Computed values

Within r²SCAN, HfZrCSi (R3m) (with the lattice vectors of HfTaCSi) is found to have a DOS near E_F (about ±0.2 eV) of 0.296 states/eV per atom and an avg. Fermi velocity v_F of 6.580 10⁵ m/s.
Within r²SCAN-L, the nickel sulfide NiS₂ (P6₃mc) (uniaxially strained by -1.2% along [112̄0]) is found to have a DOS near E_F (about ±0.2 eV) of 0.323 states/eV per atom.
FeCo2PtNi4 (Pmmm) was studied in optB86b-vdW, where its DOS near E_F (about ±0.2 eV) equals 1.110 states/eV per atom, its spin polarisation near the Fermi level equals -66.19 % and its maximum atom-resolved spin moment equals 2.685 μ_B.
Within PBEsol, Zr2Ti4GeAs2 (Amm2) (+2% biaxial strain in the (001) plane) (remark: doubtful: the average over energy may be far from the value at the Fermi level itself, and can even change the other way) is found to have a DOS near E_F (about ±0.2 eV) of 0.491 states/eV per atom.
the Ni-Cu compound Ni₅Cu₃ (Cmmm) was studied in PBEsol+SOC, where its DOS near E_F (about ±0.2 eV) equals 1.270 states/eV per atom, its maximum atom-resolved spin moment equals 0.429 μ_B and its largest single-atom μ_orb (magnitude) equals 0.035 μ_B.
the Sc-Os-Ag compound Sc₂OsAg (P4/mmm) was studied in HSE12s, where its DOS near E_F (about ±0.2 eV) equals 0.372 states/eV per atom and its avg. Fermi velocity v_F equals 6.873 10⁵ m/s.
Within LDA, the Sc-Ni-Ag compound Sc₃Ni₂Ag₃ (P6̄2m) is found to have a DOS near E_F (about ±0.2 eV) of 0.664 states/eV per atom.
Within r²SCAN, Ti₃VC₂N₂ (R3̄m) (with the lattice vectors of Ti₃TaC₂N₂) is found to have a DOS near E_F (about ±0.2 eV) of 0.441 states/eV per atom.
the Y-Zn-Sn compound YZnSn (P6₃/mmc) (-0.5% (0001) biaxial strain) was studied in HSE06, where its DOS near E_F (about ±0.2 eV) equals 0.408 states/eV per atom and its ⟨σ_∥⟩ (tension positive) equals -0.707 GPa.
Within HSEsol+SOC, the Nb-Mo compound NbMo₅ (Cmmm) is found to have a DOS near E_F (about ±0.2 eV) of 0.425 states/eV per atom.
SrMgZnSi2 (P42/mmc) was studied in r²SCAN, where its DOS near E_F (about ±0.2 eV) equals 0.239 states/eV per atom, its G_H equals 44.17 GPa, its Young's modulus (Voigt–Reuss–Hill average) equals 107.0 GPa, its elastic stiffness constant C11 equals 122.5 GPa, its elastic stiffness constant C12 equals 25.56 GPa and its elastic stiffness constant C13 equals 35.71 GPa.
Pd₃TeSe₅ (R3) was studied in LAK, where its DOS near E_F (about ±0.2 eV) equals 0.367 states/eV per atom.
Within r²SCAN+rVV10, the Cu-Zn-Bi compound CuZnBi (Cmcm) is found to have a DOS near E_F (about ±0.2 eV) of 0.251 states/eV per atom.
the Ir-Al compound IrAl₈ (I4/mmm) (under 10 GPa) was studied in mBEEF, where its DOS near E_F (about ±0.2 eV) equals 0.389 states/eV per atom.
the V-Fe-Pd-Ni compound VFePdNi (P2/m) (with the lattice vectors of MnFePdNi) was studied in PBEsol, where its DOS near E_F (about ±0.2 eV) equals 1.009 states/eV per atom, its avg. Fermi velocity v_F equals 2.682 10⁵ m/s, its spin polarisation near the Fermi level equals -12.14 %, its G_H equals 90.03 GPa, its Young's modulus (Voigt–Reuss–Hill average) equals 232.4 GPa and its maximum atom-resolved spin moment equals 2.586 μ_B.
ZrPt2In5 (I4/mmm) (on the lattice of ZrNi2In5) was studied in r²SCAN, where its DOS near E_F (about ±0.2 eV) equals 0.204 states/eV per atom.